DFT results

Compound; Case; Method; Remark; Result
clean Si(001)-2×1; "band of the Si-Si stretch of SiH bonded to two Cl and Si (mixed with the motion of the slab's own bonds; symmetric Si-Cl stretch of Cl bonded to Si; one mode per cell) at the reacting site after the step SiH2Cl2(g) → SiHCl2* + H* (at the two atoms of one dimer (bare Si and bare Si)), 2.4 nm² cell"; r2SCAN+rVV10; "not checked against measurements; this method's intensities are noisy on Si and Ge, and weak ones by twofold or more; the product may have lower forms"; per-cell infrared absorption intensity for light polarized normal to the surface 6.8 km/mol
hydroxylated α-Al2O3(0001) surface with 15.3 bridging OH groups per nm²; "band of the O-H stretch of weakly hydrogen-bonded OH bonded to two Al (mixed with the O-H stretch of OH bonded to two Al; one mode per cell) at the reacting site after the step O-H* + SiH2Cl2 → O-SiH2Cl* + HCl, simulation cell of 1.4 nm²"; rev-vdW-DF2; "not checked against measurements; the product may have lower forms"; per-cell infrared absorption intensity for light polarized normal to the surface 80 km/mol
NH2-terminated α-cristobalite SiO2(101) (4.9 NH2/nm²); band of the antisymmetric N-H stretch of weakly hydrogen-bonded NH2 bonded to Si (7 modes per cell) at the reacting site before the step N-H* + HfCl4 → N-HfCl3* + HCl, simulation cell of 1.6 nm²; PBEsol; "not checked against measurements; one of several forms of this termination; rough, from few k-points"; in-plane infrared intensity I_x + I_y per cell 250 km/mol
bare AlN(10-10); "band of the antisymmetric N-C stretch of CH3 bonded to N (mixed with the skeletal bend at Al bonded to four N; one mode per cell) at the reacting site after the step SiMe3(NMe2) → SiMe3* + NMe2*, simulation cell of 0.9 nm²"; rev-vdW-DF2; "not checked against measurements; the product may have lower forms"; per-cell infrared absorption intensity for light polarized normal to the surface 0.2 km/mol